{"formula": "orthorhombic SiGe3C", "sg": "Imm2, No. 44", "xc": "GGA-PBEsol", "V/N [A^3/atom]": 17.3}
{"formula": "FePt6Cu", "sg": "I4/mmm", "xc": "EAM (force field)", "V/N [A^3/atom]": 13.9}
{"formula": "PN2F5", "sg": "Immm", "xc": "DFT-LDA", "remark": "doubtful: it includes the strain energy of another functional's geometry", "formation energy from the elements [eV/atom]": -2.02}
{"formula": "CeZnCd", "sg": "P63/mmc", "case": "on the lattice of CeZnIn", "xc": "HSE06 hybrid DFT", "magnetic moment per atom [μB/atom]": 0.43}